Simulation summary

[r²SCAN+rVV10//rev-vdW-DF2] MoCl5* dissociation to MoCl4* + Cl* on Si/Mo(110) with 10.7 Si atoms/nm², lateral cell area: 1.12 nm² (remark: the same calculation in rev-vdW-DF2 missed its lab check on clean surfaces' barriers; an adsorbed state may be short-lived; it may split as it lands; no saddle, as the path falls straight to the products): barrier along the proposed path, relative to the adsorbed reactant = 0.27 eV
[RPBE//rev-vdW-DF2] elementary step CNCO* + * → CN* + CO* on Ru(10-15) (remark: no saddle was found on the path): barrier along the proposed path, relative to the adsorbed reactant = 0.00 eV